Computed values

Task: estimate the HSE06 result for the complex formed by a vacancy on the Ga sublattice and substitutional W on the In site (V_Ga–W_In) in IGZO in P2/m (Ga and Zn ordered in rows, charge -1, spin 1/2, on the In site with 6 O at a mean 2.19 Å, about C1 symmetry, nucleus: In with 6 O at 2.12 to 2.26 Å, 3.34 Å from the atom with the most spin) (remark: sensitive to the k-mesh).
Answer: quadrupole coupling eQVzz/h of ¹¹⁵In 216 MHz, field-gradient asymmetry η 0.74, net spin on the atom (in its Voronoi cell) 0.013 electrons, net s spin on the atom (in its PAW sphere) 0.011 electrons, net p spin on the atom (in its PAW sphere) 0.004 electrons and net d spin on the atom (in its PAW sphere) 0.001 electrons

Task: estimate the DD-PBE0 on HSE06 geometries result for substitutional Os on the In site (Os_In) in c-indium oxide (charge +3, spin 1, on the In site with 6 O at a mean 2.19 Å, about C2 symmetry, nucleus: In with 6 O at 2.10 to 2.38 Å, 3.92 Å from the atom with the most spin, mean of 2 alike).
Answer: quadrupole coupling eQVzz/h of ¹¹⁵In -176 MHz and net spin on the atom (in its Voronoi cell) 0.001 electrons

Task: estimate the DD-PBE0 on HSE06 geometries result for the complex formed by substitutional In on the Ga site and substitutional Cd on the Ga site (In_Ga–Cd_Ga) in wurtzite gallium nitride in P6_3mc (charge +1, spin 1, about C1 symmetry, nucleus: In with 4 N at 2.10 to 2.12 Å, part of the defect, 5.15 Å from the atom with the most spin).
Answer: quadrupole coupling eQVzz/h of ¹¹⁵In 91.8 MHz and net spin on the atom (in its Voronoi cell) -0.001 electrons